formula; space group; system; method; ξ_clean (r²SCAN, incl. spin-orbit coupling correction, if any) [nm]; relative spread of the superconducting gap over the Fermi surface (r2SCAN, with any SOC correction) [%]; electron–phonon coupling constant times mean square phonon energy (r2SCAN, including any spin–orbit correction) [meV²]
TaWB2; Pmc2_1; spin-orbit: if heavy; Eliashberg theory (on r2SCAN's linear response, with PBEsol's spin-orbit correction); 73; 32; 865